{"formula": "monoclinic Cu5(NH3)4(CN)6", "sg": "P21/c", "xc": "r2SCAN+rVV10", "bulk modulus K [GPa]": 32}
{"formula": "chalcopyrite CuAlTe2", "xc": "r²SCAN", "bulk modulus K [GPa]": 56}
{"formula": "orthorhombic Hf2ZrNi4Si4", "sg": "Immm", "xc": "r²SCAN", "bulk modulus K [GPa]": 187}
{"formula": "orthorhombic NbNi4", "sg": "Imma", "xc": "r²SCAN", "bulk modulus K [GPa]": 227}
{"formula": "Y3Ni2Ge3", "sg": "Cmcm", "xc": "r²SCAN", "bulk modulus K [GPa]": 102}
{"formula": "tetragonal Ba8HfZr7O24", "sg": "I4/mmm", "xc": "r²SCAN", "bulk modulus K [GPa]": 164}
{"formula": "Mg4CdS5", "sg": "I-4m2", "xc": "r²SCAN", "bulk modulus K [GPa]": 60}
{"formula": "SrBiO3", "sg": "P21/c", "xc": "r²SCAN", "bulk modulus K [GPa]": 122}
{"formula": "monoclinic Cu11In9", "sg": "P2/m", "xc": "r²SCAN", "bulk modulus K [GPa]": 99}
{"formula": "orthorhombic HfTi2N", "sg": "C2221", "xc": "r²SCAN", "bulk modulus K [GPa]": 167}
{"formula": "tetragonal HfTi2As", "sg": "P42/n", "xc": "PBEsol", "bulk modulus K [GPa]": 142}
{"formula": "Pd2Bi", "sg": "I4/mmm", "xc": "r²SCAN", "bulk modulus K [GPa]": 123}
{"formula": "orthorhombic Y4ZnTe3", "sg": "Cmmm", "xc": "r2SCAN+rVV10", "bulk modulus K [GPa]": 62}
{"formula": "tetragonal Ag2MgSnTe4", "sg": "I-4", "xc": "r2SCAN+rVV10", "bulk modulus K [GPa]": 43}
{"formula": "BaLaN4", "sg": "C2", "xc": "r²SCAN", "bulk modulus K [GPa]": 80}
{"formula": "monoclinic Li2VO3", "sg": "C2/m", "xc": "r²SCAN", "bulk modulus K [GPa]": 115}
{"formula": "monoclinic RbCrV2O7", "sg": "P2/c", "xc": "r2SCAN+rVV10", "bulk modulus K [GPa]": 77}
{"formula": "orthorhombic Ca3Hf2O7", "sg": "Cmc21", "xc": "r²SCAN", "bulk modulus K [GPa]": 150}
{"formula": "hexagonal Li2Fe3SbO8", "sg": "P63mc", "xc": "r2SCAN+U", "bulk modulus K [GPa]": 151}
{"formula": "monoclinic Er2Mo2C3", "sg": "C2/m", "xc": "r²SCAN", "bulk modulus K [GPa]": 172}
{"formula": "rhombohedral Ge2Se3", "sg": "R-3m", "xc": "r²SCAN", "bulk modulus K [GPa]": 28}
{"formula": "monoclinic Cs2Pb2Te3", "sg": "C2/c", "xc": "r2SCAN+rVV10", "bulk modulus K [GPa]": 20}
{"formula": "tetragonal InAlSb2", "sg": "I-42d", "xc": "r²SCAN", "bulk modulus K [GPa]": 50}
{"formula": "tetragonal Ta5Ni4P4", "sg": "I4/m", "xc": "r²SCAN", "bulk modulus K [GPa]": 242}
{"formula": "trigonal Nb2Ru", "sg": "P-3m1", "xc": "r²SCAN", "bulk modulus K [GPa]": 228}
{"formula": "monoclinic TaNbO4", "sg": "C2/m", "xc": "r²SCAN", "bulk modulus K [GPa]": 219}
{"formula": "Hf5NiPb3", "sg": "P63/mcm", "xc": "r2SCAN+rVV10", "bulk modulus K [GPa]": 119}
{"formula": "triclinic CoNi7Ge8", "sg": "P-1", "xc": "r²SCAN", "bulk modulus K [GPa]": 153}
{"formula": "olivine-type Mg2SnS4", "xc": "r²SCAN", "bulk modulus K [GPa]": 55}
{"formula": "perovskite-type GdRh3B", "xc": "r2SCAN+rVV10", "bulk modulus K [GPa]": 197}
{"formula": "monoclinic Ag4P2S7", "sg": "C2/c", "xc": "r2SCAN+rVV10", "bulk modulus K [GPa]": 39}
{"formula": "hexagonal Ca3SbBO3", "sg": "P63/mmc", "xc": "r2SCAN+rVV10", "bulk modulus K [GPa]": 69}